InSb2Te3Se (space group Pm) / MS1 (remark: doubtful: it includes the strain energy of another functional's geometry) / E_mix (ref. InSb2Te4 and InSb2Se4, both R-3m) 6.724 meV/atom
In2Sb4TeSe7 (space group Pm) / LDA (remark: doubtful: it includes the strain energy of another functional's geometry) / E_mix (ref. InSb2Te4 and InSb2Se4, both R-3m) -2.537 meV/atom
InSb2Te2Se2 (space group P2/m) / LDA (remark: doubtful: it includes the strain energy of another functional's geometry) / E_mix (ref. InSb2Te4 and InSb2Se4, both R-3m) 15.70 meV/atom